Computed values

Within HSE06-D3(BJ)//r2SCAN+rVV10, the etch step *ZrF5 + *O + HF(g) + H2O(g) → *ZrF5-F + *O-H + H2O(g) (HF splitting its H-F bond over ZrF5 and O, with H2O as the proton's relay) on fluorinated monoclinic ZrO2(-111) surface at a F coverage of 18.0 nm⁻² (1.33 nm² surface cell) (remark: not checked against measurements; a barrierless path may exist; a higher saddle may lie on the way; other bonds change too; the saddle covers only a later part of the step; the saddle may be that of another motion; the surface is metastable, as it has a lower form) is found to have a transition-state energy relative to the initial state of the path of 1.26 eV, a transition-state energy vs. reactants at infinite separation of -0.50 eV and a max_(i<j) (Ej − Ei) along the reaction path, including desorption of 1.99 eV.

Within rev-vdW-DF2//r2SCAN+rVV10, the reaction HfI4 → HfI3* + I* on clean Co(0001) surface (0.84 nm² supercell) (remark: r2SCAN+rVV10 missed its lab check on barriers) is found to have an activation energy from the adsorbed state of 0.31 eV and an ETS − E(separated reactants) of -3.70 eV.